First-principles data

Rb2SnBrCl5 in I4mm, No. 107; PET-OMat-S+D3(BJ) (machine-learned potential); volume 30.0 Å³ per atom